Calculated properties

* the aqueous cleavage of the Si-O bond of SiF-O at a corner of the cube Si8O12, whose other corners bear H (a cluster model of SiO2) by water, 3 further explicit waters, in pure water, associative path: r2SCAN-D4/SMD//B3LYP-D4 (remark: this method missed its lab check) activation free energy at 25 °C (largest rise from the reactants or any earlier minimum) 58.6 kJ mol⁻¹, log10 of the per-bond transition state theory rate in s⁻¹ at 25 °C in pure H2O 2.5
* SiH3(NMe2) adsorbed on TiN(111), with a full layer of F in the places of the next N, molecular adsorption, coverage 1.08 nm⁻²: r2SCAN+rVV10 (remark: not checked against measurements; an idealized termination) E_ads (negative for stable adsorption) -0.44 eV
* NH2/NH-terminated a-Si3N4 (4.3 NH2 nm⁻², 4.3 NH nm⁻²), etch step (*N)2(*NH)Si(NH2) + HF(g) → (*N)2(*NH)SiF + NH3(g) (HF replacing NH2), initial d(Si-N) = 1.71, 1.71, 1.81, 1.85 Å at the reacting Si, 1.71 Å bond broken, cell area 1.16 nm²: r2SCAN+rVV10 (remark: not checked against measurements; a proton is already shared or passed in the adsorbed state; one patch of a glass that a learned potential made; one site of one small amorphous model; the surface is metastable, as it has a lower form) adsorption energy ΔE_ads of the unreacted species (more negative = more strongly bound) -0.93 eV
* oxidation of the Ge–S bond in the GeS2 cluster model GeH2(OH)-SGeH3 by H2O2 in aqueous solution, 3 additional explicit water molecules, 1 M etchant, stepwise oxidation: ωB97M-V/SMD//B3LYP-D4 (remark: this method missed its lab check; B3LYP-D4 and ωB97M-V disagree, so the saddle may be misplaced; probably too high, as this functional overestimates saddles with a long O-O bond) ΔZPE‡ at 25 °C -1.9 kJ mol⁻¹, thermal enthalpy term in the activation free energy at 25 °C 0.1 kJ mol⁻¹
* interstitial O near the interface of amorphous HfO2 on amorphous In2O3, 2.4 Å into the amorphous HfO2 from interface 1, bonded to 1 Hf + 2 O at charge +2, bonded to 2 Hf + 2 In at charge -2: HSE06 hybrid DFT (remark: one site in one model; the glass itself may hold the carrier; the defect moves or rebonds away from this site; this method missed its lab check) +1/0 trap level above the valence band edge of amorphous In2O3 0.76 eV, depth of the (+1/0) defect level below the conduction band edge of amorphous In2O3 1.27 eV, +1/0 trap level above the valence band edge of amorphous HfO2 1.06 eV, depth of the (+1/0) defect level below the conduction band edge of amorphous HfO2 4.50 eV
* one nitrogen atom introduced into the amorphous W4N structure, mean of the per-cell values: r2SCAN on a learned potential's geometries (remark: a learned potential made the glass; too high, as those sites weren't relaxed in DFT) median site energy of the other sites relative to the most stable site 1.96 eV
* oxidation of the Si–Ge bond in the SiGe cluster model SiH2(OH)-GeH3 by ClO⁻ in water, etchant conc. 1 M, single-step oxidation, 3 added explicit H₂O: PBE0-D3(BJ)/SMD//B3LYP-D4 (remark: this method missed its lab check; the change with temperature is unreliable; only the oxidant's O transfer was searched, and its Cl transfer may be much faster; ωB97M-V's barriers for Ge and SiGe are far above those from measured etch rates) log10 of the reaction rate per bond in 1/s from the Eyring equation at 80 °C with 1 M etchant 5.7
* Si(100)-(2×1), with one F on each dimer atom, etch step (*Si)2SiF2 + Cl(g) → (*Si)SiClF2 + *Si• (Cl• breaking the Si-Si back bond; once the site has reacted with 1 F2), 1.18 nm² cell: r2SCAN+rVV10 (remark: not checked against measurements; the path was followed in a higher electronic state; without the halogen atom's spin-orbit coupling) energy change from the separated reactants to the product -2.13 eV
* loss of one H atom from adsorbed Rh(CH2CHCH2)(CO)2 to the Rh(111) surface, leaving Rh(CH2CHCH)(CO)2* and H*, at a CO precoverage of 7.9 per nm², slab area 1.01 × 10⁻¹⁴ cm² per cell: harmonic transition-state theory on RPBE//rev-vdW-DF2 (remark: the barrier may be too high, as the path starts above the reactants' lowest state; the layer rearranges into a higher form than its reference, and a lower one may exist; may be too fast, as any rise to the separated fragments isn't counted; the reactant is unbound in this method, so this means little) log10 of the rate constant of the forward reaction in s⁻¹ at 200 °C -0.6, log10 of the rate constant of the forward reaction in s⁻¹ at 300 °C 1.8, log10 of the rate constant of the forward reaction in s⁻¹ at 400 °C 3.6
* C (space group Fd-3m), interstitial Zn: DD-RSH-CAM (remark: a lower state may be missing; not converged with the cell's size; this method missed its lab check on levels) zero-phonon line for hole capture in charge state -1 2.84 eV, relaxation energy for hole capture in charge state -1 0.31 eV, average vibrational quantum for hole capture by a center of charge -1 79 meV, lower bound to the Huang-Rhys S factor for hole capture at a centre in charge state -1 3.9, classical barrier height E_b for nonradiative h⁺ capture at q = -1 5.24 eV, vertical emission energy for radiative hole capture by the -1 state 2.53 eV
* hydroxylated rutile SnO2(110) (OH_t 4.7 nm⁻², OH_br 4.7 nm⁻²), surface O atom (bonded to 2 Sn, and to Sn of the adsorbate; 0.6 Å below the adsorbate-free surface's top heavy atom) beside the adsorbed product of the step (O)2Sn(NMe2)2* + H2O → (O)2Sn(NMe2)(OH)* + HNMe2 (earlier: Sn(NMe2)4 binds at O-H and loses NMe2 as HNMe2, then the grafted group loses NMe2 as HNMe2 to another O-H), surface coverage 0.78 nm⁻²: r2SCAN ΔSCF on r2SCAN+rVV10 geometries (remark: its lab check passed, but had no case like this; one NMe2 had taken a further hydrogen beforehand, which the equation doesn't show; the product may have lower forms) binding energy E_b of the oxygen 1s level with respect to the vacuum level of the surface without adsorbates (calibrated to one measured line) 536.16 eV, O 1s binding energy shift relative to the substrate peak 0.16 eV, initial-state contribution to the O 1s core-level shift relative to the substrate peak 0.21 eV, O 1s core-level shift from the substrate line (final-state part only) -0.05 eV
* Cl-terminated Si0.5Ge0.5(100)-(2×1) with one Cl per dimer atom, etch step Cl2(g) → Cl (held as an anion, near the surface but with no covalent bond to it) + Cl (on a further Ge and a further Si), with the surface's Ge-Si parted (the first reaction of Cl2 near the Si-Ge back bond of (*Ge)2(*GeCl)SiCl), near the site: one Ge that starts bonded to Si at 2.38, Ge at 2.44, Ge at 2.44 and Ge at 2.45 Å, 1.22 nm² cell: r2SCAN+rVV10 (remark: not checked against measurements; one random arrangement of the alloy) adsorption energy ΔE_ads of the unreacted species (more negative = more strongly bound) -0.21 eV, E_rxn (product minus isolated reactants) -0.32 eV
* tetragonal TiSrO3, Pd incorporated on the Ti sublattice (Pd_Ti), charge -1, spin 1/2, about C1 symmetry, nucleus: O with 1 Ti at 1.93 Å, 1 Pd at 2.00 Å and 4 Sr at 2.65 to 2.83 Å, 2.0 Å from the atom with the most spin: HSE06 hybrid DFT (remark: some of the distortion may be the host's own) ¹⁷O principal hyperfine coupling constant (smallest in magnitude) -16.1 MHz, intermediate-magnitude principal value of the ¹⁷O hyperfine tensor -16.2 MHz, principal component of A(¹⁷O) with the largest absolute value -27.5 MHz, core contribution to the ¹⁷O Fermi contact term 2.42 MHz
* amorphous-phase In2O3, O atom (bonded to 4 In; 2.61 Å from the defect) at an O vacancy with one H 3.3 Å away (charge -1; as H on metal; the missing O was bonded to 3 In; the metals nearest to the vacant site are In at 1.4 Å, In at 1.9 Å, In at 2.3 Å, In at 3.1 Å and In at 3.8 Å): r2SCAN meta-GGA (remark: not checked against measurements; a learned potential made the glass; metals trap two of the electrons, and in HSE06 such forms are almost never as stable as charge +1; without the cell's charged background, about 0.2 eV higher per unit of positive charge; with the core hole its sign may differ) initial-state O 1s core-level binding energy shift relative to the O average in the defect-free film 0.11 eV, defect-induced initial-state shift in the O 1s binding energy of the same atom -0.14 eV
* OH-terminated amorphous HfO2 (6.7 OH nm⁻²), band of the bend of OH bonded to two Hf (the 3rd highest in wavenumber of 5 such; one mode per cell) at the reacting site before the step O-HfCl3* + H2O → O-HfCl2(OH)* + HCl (earlier: HfCl4 binds at O-H and loses Cl as HCl), computational cell 1.2 nm² in area: rev-vdW-DF2 (remark: such values missed their lab check in r2SCAN+rVV10; one small patch, and a learned potential made the glass) wave number (harmonic) 863 1/cm
* free-standing ZrO2 slab (parent phase: monoclinic P21/c, orientation: (-111), cation layers: 6), bare, doped with 1 N for O and 1 F for O per 44 Å² cell, dopants in the second cation layer: r2SCAN on r2SCAN+rVV10 geometries (remark: not checked against measurements) solution energy of nitrogen for host + HF + NH3 → N-doped host + H2O 1.544 eV per N, change in the vacuum level difference across the slab relative to the undoped slab (surface closer to the dopants minus surface farther away) 0.08 eV
* InGaZnO4 quenched into the amorphous state at 3 K ps⁻¹, In atom (bonded to 6 O; to 7 O without the defect; 3.11 Å from the defect) at an O vacancy (charge 0; the missing O was bonded to 2 In and 1 Ga; nearest metals In at 1.4 Å, In at 2.3 Å, Ga at 2.4 Å, In at 3.1 Å and Zn at 3.2 Å): HSE06 on r2SCAN geometries (remark: such values missed their lab check, which had only other elements; a learned potential made the glass; the sign means little, as η is near 1) C_Q(¹¹⁵In) -172 MHz
* amorphous Ga-Zn mixed oxide with a molar Ga-to-Zn ratio of 5:1, Ga atom (with a share of the trapped electrons; neighbours O at 1.81, 1.98 and 2.02 Å; nearest metal Ga at 2.32 Å; 2.51 Å from the defect) at an O vacancy holding one H (charge -1; as H on metal; the missing O was bonded to 3 Ga; nearest metals Ga at 1.8 Å, Ga at 1.8 Å, Ga at 2.5 Å, Ga at 3.4 Å and Ga at 3.7 Å): r2SCAN meta-GGA (remark: such values missed their lab check; a learned potential made the glass; metals trap two of the electrons) ⁷¹Ga C_Q -36.1 MHz, EFG tensor asymmetry 0.35
* 3C-SiC, Ag incorporated on the Si sublattice (Ag_Si), total magnetization (μB): 3 for q = 0, 2 for q = -1: HSE06 hybrid DFT (remark: the spin is unsure; from an extrapolated curve; such barriers missed their lab check, and real ones can be far lower) electron capture barrier E_b (classical, CCD, initial charge state q = 0) 0.13 eV
* Ge, Si–N complex (Si_Ge–N_Ge), most favourable atomic arrangement for each defect charge: r2SCAN meta-GGA relaxation volume in charge state 0 -22.0 Å3, biaxial strain coefficient of the defect formation energy ((001) plane, tensile positive), lowest value over all orientations, charge state 0 115 meV/%, maximum dE_f/dε over defect orientations for biaxial tensile strain in the (001) plane, charge state 0 135 meV/%, lowest slope of formation energy vs. tensile strain among defect orientations, uniaxial stress along [110], charge 0 6 meV/%, highest slope of formation energy vs. tensile strain among defect orientations, uniaxial stress along [110], charge 0 116 meV/%
* beta-Ga2O3, vacancy–C complex (V_O–C_O), first O site 3-coordinate by Ga, mean 1.91 Å, second O site 4-coordinate by Ga, mean 2.01 Å, spin-only moments 1 μB (charge +1) and 0 μB (charge 0), charge 0 in a higher-lying local minimum: HSE06 hybrid DFT (remark: one charge is never the lowest (negative U); such barriers missed their lab check, and real ones can be far lower) electron capture barrier E_b (classical, CCD, initial charge state q = +1) 0.12 eV, Marcus activation energy for electron capture by the defect in charge state +1 0.13 eV
* amorphous In-Ga mixed oxide with a molar In-to-Ga ratio of 1:1, Ga atom (bonded to 6 O; to 5 O without the defect; 3.95 Å from the defect) at interstitial H (charge -1; as H on metal; nearest metals In at 1.8 Å, In at 2.2 Å, In at 2.5 Å, Ga at 3.0 Å and Ga at 3.2 Å): r2SCAN meta-GGA (remark: not checked against measurements; a learned potential made the glass; usually not the lowest form at this charge; without the cell's charged background, about 0.2 eV higher per unit of positive charge; with the core hole its sign may differ) initial-state Ga 1s core-level binding energy shift relative to the Ga average in the defect-free film -0.05 eV, defect-induced initial-state shift in the Ga 1s binding energy of the same atom -0.03 eV
* thermal ALD growth of CoSi2 on Co,Si-terminated CoSi2 (110) with Co(N,N'-diisopropylacetamidinate)2 as the first reactant and Si2H6 as the second, doses: 10 Pa for 2 s then 100 Pa for 10 s, with 5 s purges, iPr-amd: N,N'-diisopropylacetamidinate: a mean-field microkinetic model on r2SCAN+rVV10//rev-vdW-DF2 (worse than guessing on published processes) (remark: this model missed its lab check; the precursor already loosens a ligand as it lands; the model has no sink for the precursor's carbon, so any that stays limits growth; the precursor may be bound too weakly, as this method favours another spin; no growth of CoSi2, with solid Si3N4 favoured; that may be false, as this functional puts deposition too far uphill) net Co gain per ALD cycle at a substrate temperature of 300 °C 0.00 atoms/nm², net Si gain per ALD cycle at a substrate temperature of 300 °C 0.00 atoms/nm², net Co gain per ALD cycle at a substrate temperature of 400 °C 0.00 atoms/nm², net Si gain per ALD cycle at a substrate temperature of 400 °C 0.00 atoms/nm²
* amorphous In-Ga mixed oxide with a molar In-to-Ga ratio of 2:1, In atom (bonded to 6 O; 3.75 Å from the defect) at an O vacancy (charge 0; the missing O was bonded to 2 In and 1 Ga; nearest metals In at 1.6 Å, Ga at 1.7 Å, In at 2.6 Å, In at 3.3 Å and In at 3.6 Å): LAK on r2SCAN geometries (remark: such values missed their lab check, which had only other elements; a learned potential made the glass) C_Q(¹¹⁵In) -215 MHz